Computed values

- NbNpTlO₆ (#163): r2SCAN+U μ_0M 0.073 T